DFT results

DFT-HSE06 gives Yb2GdIn3 in No. 164 (remark: doubtful: it includes the strain energy of another functional's geometry) a mixing energy relative to YbIn and GdIn in the Pm-3m structure of 0.006 meV per atom.